First-principles data

monoclinic InK4Br2Cl3 [C2/m, No. 12] / DFT-HSE06 / E_mix (ref. K4InBr5 and K4InCl5, both I4/m) 5.471 meV/atom